Calculated properties

orthorhombic NbTaAsP(010) (Imm2, No. 44), d_slab = 3.4 Å; rev-vdW-DF2 (remark: doubtful: it includes the strain energy of another functional's geometry); surface energy 2.1 J/m2
monoclinic SnSiGe2 (Cm, No. 8); MACE-MPA-0 (machine-learned potential); volume 25 Å³/atom
MgAl (R-3m), (10-10) surface, 9.6 Å film; EAM (force field); surface energy 0.6 J/m2
alpha-Ti (P63/mmc), Mo substituting for Ti, under +1.6% of biaxial strain in the (0001) plane, 1 in 36; PET-OMAD-S (machine-learned potential); substitution energy 0.5 eV
tetragonal WMoO6 (tungsten molybdenum oxide) (P4cc, No. 103), nitrogen incorporated on the oxygen sublattice (next to 1 W), 1 of 24 replaced; AM05; net spin moment of the cell 1 μB; largest spin moment on one atom 0.622 μB
tetragonal SrCaTi2O6 (strontium calcium titanium oxide) (I-42m, No. 121); PET-OMAD-S+D3(BJ) (machine-learned potential); volume 11 Å³/atom
rhombohedral intermetallic La2CoNi (R3m, No. 160); PET-OMat-S (machine-learned potential); volume 26 Å³/atom
trigonal Mo2SSeTe2 (P3m1, No. 156); r²SCAN+rVV10; calculated widest gap near the Fermi level 0.580 eV; calculated gap between filled and empty levels 0.580 eV